We ran DFT (PBE) on a monoclinic B2 Sc1 V1(010) slab (space group P2_1/m) (6.1 Å film) and found that its density of states within about 0.2 eV of the Fermi level is 0.708 states/eV per atom.
When the (001) surface of MnGe (space group P213) (6.9 Å film) is calculated with RPBE, the density of states within about 0.2 eV of the Fermi level is 0.686 states/eV per atom, the spin polarisation near the Fermi level is -4.46 % and the largest spin moment on one atom is 2.796 μB.
When a L10 CoPt(110) slab (space group P4/mmm) (3.8 Å film) is calculated with DFT (PBEsol), the density of states within about 0.2 eV of the Fermi level is 1.554 states/eV per atom, the spin polarisation near the Fermi level is -72.15 % and the largest spin moment on one atom is 2.017 μB.
When an orthorhombic Hf1 Pt1 Si2(010) slab (space group Pmn2_1) (5.7 Å film) is calculated with r2SCAN meta-GGA, the density of states within about 0.2 eV of the Fermi level is 0.451 states/eV per atom.
When an orthorhombic Ir1 Si2 Ti1(010) slab (space group Pmc2_1) (4.7 Å film) is calculated with r²SCAN+rVV10, the density of states within about 0.2 eV of the Fermi level is 0.626 states/eV per atom.
We ran DFT (PBEsol) on a tetragonal P1 Sn1 Sr1(100) slab (space group P4/nmm) (8.6 Å film) and found that its density of states within about 0.2 eV of the Fermi level is 0.356 states/eV per atom.
We ran r2SCAN meta-GGA on an Au(001) slab (10.4 Å film) and found that its density of states within about 0.2 eV of the Fermi level is 0.282 states/eV per atom.
We ran DFT (PBE) on an orthorhombic Co2 Cu3(001) slab (space group Immm) (6.1 Å film) and found that its density of states within about 0.2 eV of the Fermi level is 0.814 states/eV per atom, its spin polarisation near the Fermi level is -59.75 % and its largest spin moment on one atom is 1.645 μB.
When a monoclinic Al6 Hf1 Nb1(010) slab (space group C2/m) (7.8 Å film) is calculated with r2SCAN meta-GGA, the density of states within about 0.2 eV of the Fermi level is 0.526 states/eV per atom.
We ran DFT (PBEsol) on the (001) surface of CoB (space group Pnma) (3.9 Å film) and found that its density of states within about 0.2 eV of the Fermi level is 1.164 states/eV per atom.
We ran DFT (PBE) on cubic Nb3 Ta1 (space group Fm-3m) and found that its density of states within about 0.2 eV of the Fermi level is 1.458 states/eV per atom and its mean Fermi velocity is 5.363 10⁵ m/s.
We ran DFT (PBEsol) on a tetragonal Ag2 Co1 Sn1(100) slab (space group P4/nmm) (4.1 Å film) and found that its density of states within about 0.2 eV of the Fermi level is 1.107 states/eV per atom.